crystal; space group; system; method; remark; result
InRb2Ge4As7; Cm, monoclinic; -; r2SCAN+rVV10; -; E_form -0.26 eV per atom
Ba3CoC3N3; P6_3/m, hexagonal; -; HSE06; -; calculated direct gap E_g^dir 1.75 eV
ZnCdMg14O16; P4/mmm, tetragonal; -; r2SCANh; -; static relative permittivity 11.4
Al5FeHf; P4/mmm, tetragonal; -; r2SCAN; -; net magnetization 0.00 Bohr magnetons per atom
MoTiN2; P6_3/mmc, hexagonal; (10-12) slab; r2SCAN; -; surface formation energy 1.15 J m⁻²
Ag2In2TeS3; C2; -; r2SCAN; -; volume per atom 26.7 Å3/atom
LiScS2; R-3m; -; GW (G0W0 from r2SCAN); -; calculated band gap 3.16 eV
La3Au2N; Cmcm; -; r2SCAN+rVV10; -; "mass density 8.88 g/cc; ΔE vs. competing phases 38 meV per atom; cohesive energy 5.26 eV per atom; Fermi-level density of states 0.58 per eV per atom"
LaGaOSe2; Pca21; temperature: 300, grain: 1; r2SCAN; -; "lattice thermal conductivity along the most conductive direction at room temperature (BTE, r2SCAN) 5.25 W/(m·K); mean κ_lat at room temperature with no phonon–isotope scattering (r2SCAN phonon BTE) 4.00 W/(m·K); four-phonon contribution to the total scattering rate of heat-carrying phonons at room temperature (BTE, r2SCAN) 6.2 %; phonon mean-free-path at a normalised accumulated thermal conductivity of 0.5 at room temperature (Peierls–Boltzmann equation, r²SCAN) 31.6 nm; κ_L along a at room temperature (BTE, r2SCAN) 4.47 W/(m·K); phonon thermal conductivity along b at room temperature from r²SCAN Boltzmann transport calculations 2.07 W/(m·K)"
SmB3O6; C2/c; -; r2SCAN; 4f levels left out; calculated band gap 6.28 eV
VMnLiO4; Cmcm, orthorhombic; -; Boltzmann equation in r2SCAN+U; -; "wave-like tunneling fraction of the lattice thermal conductivity at room temperature from the Boltzmann transport equation with r2SCAN+U 6.80 %; average frequency-normalised phonon broadening at room temperature at the r2SCAN+U level 4.2 %"
InMg2AgSe4; Cm, monoclinic; -; Boltzmann equation in the hybrid HSE06; -; "relative coherence contribution to the lattice thermal conductivity at room temperature (BTE, HSE06) 5.00 %; HSE06 anisotropy ratio (max/min) of the lattice thermal conductivity at room temperature 1.52; smallest eigenvalue of the HSE06 κ_l tensor at room temperature 1.43 W/(m·K); mean phonon Γ/ω (HSE06, 300 K) 3.2 %; HSE06-BTE ⟨κ_l⟩ at room temperature 1.74 W/(m·K)"